Simulation summary

At the ωB97M-V/C-PCM//B3LYP-D4 level, the aqueous cleavage of the Si-O bond of SiF3-OSi(CH3)3 (a cluster model of a silylated oxide or low-k film) by water (helped by H3PO4) (3 further explicit waters, etchant at 1 mol/L, associative path) (remark: this method missed its lab check) shows a Gibbs energy of the fourth transition state relative to the separated reactants (Si-O breaks, 25 °C) of 72.9 kJ/mol and a Gibbs energy of the product complex relative to the separated reactants (25 °C) of 32.9 kJ/mol. At the ωB97M-V/SMD//B3LYP-D4 level, the aqueous cleavage of the Si-N bond of Si(OH)3-NHSiF3 (a cluster model of silicon nitride) by HF with H3O⁺ (3 further explicit waters, etchant at 1 mol/L, its parts already together, associative path) (remark: this method missed its lab check) shows a Gibbs energy of the fourth transition state relative to the separated reactants (Si-N breaks and H transfer, 25 °C) of 19.1 kJ/mol and a Gibbs energy of the product complex relative to the separated reactants (25 °C) of -25.8 kJ/mol. At the DLPNO-CCSD(T)/CBS//B3LYP-D4 plus ωB97M-V/SMD solvation level, the aqueous cleavage of the Si-O bond of Si(OSiH3)2F-OSiH3 (a cluster model of SiO2) by water (3 further explicit waters, in pure water, associative path) (remark: this method missed its lab check) shows a Gibbs energy of the fourth transition state relative to the separated reactants (Si-O breaks, 25 °C) of 63.6 kJ/mol and a Gibbs energy of the product complex relative to the separated reactants (25 °C) of 36.6 kJ/mol. At the ωB97M-V/C-PCM//B3LYP-D4 level, hydrolytic cleavage of the indium–arsenic bond of the InAs model compound In(OH)2(H2O)-AsH2 facilitated by aqueous NH3 (3 further explicit waters, etchant at 1 mol/L, a path on which the metal first binds the new group) (remark: this method missed its lab check; in ωB97M-V/SMD it lies below a neighboring minimum, so is no barrier from that side; includes the metal's uptake of water; the metal may hold too few waters) shows a Gibbs energy of the fourth transition state relative to the separated reactants (In-As breaks, 25 °C) of 41.5 kJ/mol. According to DLPNO-CCSD(T)/CBS//B3LYP-D4 plus ωB97M-V/SMD solvation, the Si(NH2)2F-NHSiH3 + NH3 reaction in water (Si–N bond breaking, silicon nitride cluster model) (3 further explicit waters, etchant at 1 mol/L, associative path) (remark: this method missed its lab check; in ωB97M-V/SMD it lies below a neighboring minimum, so is no barrier from that side) has a Gibbs energy of the fourth transition state relative to the separated reactants (H transfer, 25 °C) of 74.7 kJ/mol. According to r2SCAN-D4/SMD//B3LYP-D4, Ge–O hydrolysis of SiGe oxide by liquid water (cluster model: Ge(OH)3-OSi(OH)3) (3 further explicit waters, in pure water, associative path) (remark: this method missed its lab check; the vibrations don't confirm a saddle) has a Gibbs energy of the fourth transition state relative to the separated reactants (Ge-O breaks, 25 °C) of 32.5 kJ/mol. According to LC-ωPBE-D3(BJ)/SMD//B3LYP-D4, the cleavage of the Si–O bond by aqueous H2PO4⁻ in the SiF3-OSiH3 cluster model of SiO2 (3 further explicit waters, etchant at 1 mol/L, associative path) (remark: this method missed its lab check; in ωB97M-V/SMD it lies below a neighboring minimum, so is no barrier from that side) has a Gibbs energy of the fourth transition state relative to the separated reactants (H transfer, 25 °C) of -5.9 kJ/mol. According to ωB97M-V/C-PCM//B3LYP-D4, the aqueous cleavage of the Si-N bond of Si(NH2)2(OH)-NHSiH3 (a cluster model of silicon nitride) by NH2OH (by its O) (3 further explicit waters, etchant at 1 mol/L, associative path) (remark: this method missed its lab check) has a Gibbs energy of the fourth transition state relative to the separated reactants (Si-N breaks, 25 °C) of 52.7 kJ/mol and a Gibbs energy of the product complex relative to the separated reactants (25 °C) of -13.9 kJ/mol.